compound, space group, method, net magnetization [μ_B/atom]
CsMn4AsS3, I4mm, DFT-r2SCAN, 0.00